Calculated properties

r²SCAN+rVV10 gives 1,2,4-triazole adsorbed on hydroxylated monoclinic ZrO2(-111), with 4.5 bridging OH per nm² (coverage 0.75 per nm², intact) a shortest N-Zr bond length between adsorbate and surface of 2.42 Å, a shortest N-H···O hydrogen bond length, from adsorbate H to acceptor O of 1.78 Å, a largest N-H bond length change, adsorbed minus free molecule of 0.032 Å, a largest C-N bond length change, adsorbed minus free molecule of -0.013 Å and a largest C-H bond length change, adsorbed minus free molecule of 0.000 Å.